nitrogen incorporated in place of oxygen in a low-density amorphous InGaZnO4 network (mass density 5.53 g/cm³) (at an O site originally bonded to Ga at 1.88 Å, Zn at 1.99 Å, Ga at 2.02 Å, In at 2.31 Å) was studied in HSE06 (relaxed in HSE06) (remark: a learned potential made the glass; not checked against measurements, and a related check on crystals missed; one site in one model), where its effective electron–electron correlation energy U equals -1.15 eV.